Computed values

Calculations on W2MoV3Si3 (No. 107) with optB88-vdW yield a density of states within about 0.2 eV of the Fermi level of 0.687 states/eV per atom. Calculations on Ni3Fe (No. 166) (-1% biaxial strain in the (0001) plane) with PBE yield a density of states within about 0.2 eV of the Fermi level of 1.181 states/eV per atom, a mean Fermi velocity of 2.783 10⁵ m/s, a spin polarisation near the Fermi level of -61.51 % and a largest spin moment on one atom of 2.371 μB. Measurements on unstrained Ni3Fe (Cu3Au type, Pm-3m) find an ordered moment of 2.99 μB (for Fe, ordered state).